PdF2 [Pa-3]
functional: HSE06
calculated smallest direct band-gap energy E<sub>g</sub>,dir: 3.14 eV
calculated fundamental gap including spin–orbit effects: 2.99 eV
calculated density: 6.24 g/cm³
decomposition energy (negative if stable): 22 meV/atom
measured: PdF2 (phase not stated): density 5.76 g/cm³

Zr<sub>7</sub>La<sub>8</sub>SrN<sub>16</sub> [No. 1]
functional: r²SCAN
net spin moment: 0.00 μ_B/atom

PtMgLa<sub>2</sub>O<sub>6</sub> [No. 14]
functional: r²SCAN
V/N: 12.5 A^3/atom

rock-salt ThGe
functional: PBEsol
K<sub>0</sub>: 94 GPa

CoFeB(1 1 2) surface [No. 127]
functional: r²SCAN
surface formation energy: 2.61 J m⁻²

Ba3Zr2S7 [P21/m]
functional: r2SCAN+rVV10
K<sub>0</sub>: 52 GPa

NiCaSb<sub>2</sub>(1 1 0) surface [No. 122], no spin
functional: r2SCAN+rVV10
surface formation energy: 0.14 J m⁻²

BeHgSe<sub>2</sub> [No. 122]
functional: r2SCAN+rVV10
calculated density: 6.92 g/cm³
decomposition energy (negative if stable): 31 meV/atom
cohesive energy per atom: 3.08 eV/atom